Compound, System, Method, Remark, Isotropic ¹⁰³Rh hyperfine coupling a [MHz], Anisotropic ¹⁰³Rh hyperfine constant b (A∥ = a + 2b) [MHz]
α-aluminium oxide, "substitutional Rh impurity at the Al site (Rh(Al)), charge -1, spin 1/2, about C1 symmetry, nucleus: Rh with 6 O at 2.03 to 2.21 Å, part of the defect and with the most spin", DD-PBE0 on HSE06 geometries, "transition-metal guests' couplings missed their lab check; the orbital term is left out, and may be large", 57.9, -27.3
baddeleyite-type hafnium dioxide, "substitutional Rh impurity at the Hf site (Rh(Hf)), charge 0, spin 1/2, about C1 symmetry, nucleus: Rh with 6 O at 1.91 to 2.17 Å, part of the defect and with the most spin", HSE, "transition-metal guests' couplings missed their lab check; the orbital term is left out, and may be large", 39.3, 21.3